| formula | space group | system | functional | remark | result |
|---|---|---|---|---|---|
| (100) orthorhombic MgSiN2 surface | - | 13.2 Å thick film | AM05 | - | ionization potential 4.58 eV |
| Pb2SeSO6 | - | sheet | DFT (PBE) | doubtful | conduction band minimum below the vacuum level 2.41 eV |
| ZnSiAsSb | R3m | (11-20) surface, 8.2 Å film | DFT (PBEsol) | - | conduction band minimum below the vacuum level 4.59 eV |
| NiNbO4 | P2/c | (010) surface, 10.9 Å film | r2SCAN meta-GGA | - | average nearest-neighbor distance 1.880 angstrom; separation of the film's two opposite outermost atomic planes 9.825 angstrom; minimum interatomic distance 1.811 angstrom |
| monoclinic AuAg2Ca3PSb2 | Pm | - | WC | doubtful: it includes the strain energy of another functional's geometry | formation energy -0.78 eV atom⁻¹ |
| tetragonal Sr2SbF | P4/mmm | fluorine-site oxygen, x_O = 25% | r2SCAN meta-GGA | - | calculated largest gap near EF 0.377 eV; calculated occupied-unoccupied gap 0.000 eV |
| (100) orthorhombic CoRu3 surface | Imm2 | 4.0 Å thick film | DFT (PBEsol) | - | average nearest-neighbor distance 2.411 angstrom; separation of the film's two opposite outermost atomic planes 2.451 angstrom; minimum interatomic distance 2.353 angstrom |
| tetragonal Cu2SrS2 | I4/mmm | - | r2SCAN+D3(BJ)-ATM | - | cell volume per atom 17.5 Å3/atom |
| (100) monoclinic Mo2W2Ta surface | C2/m | 19.4 Å thick film | r2SCAN meta-GGA | - | workfunction 4.35 eV |
| Mg4Zn2O5Cl | Cm | close pair | SCAN | doubtful: it includes the strain energy of another functional's geometry | pair interaction energy (negative = attractive) -5.378 eV |
| orthorhombic Sn4Sr3BaO12 | Pmm2 | - | SevenNet-l3i5 (machine-learned potential) | - | formation energy -2.20 eV atom⁻¹ |
| (111) L12 MnNi3 surface | - | 4.0 Å thick film | DFT (PBEsol) | - | net spin moment 1.41 μB per atom |